Q: What does DFT (r2SCAN) give for NaCe3GeS7 in P63, hexagonal?
A: The unsigned quadrupole coupling constant (QCC) of Ge is 9.86 MHz and the highest NQR transition frequency for Ge is 1.64 MHz.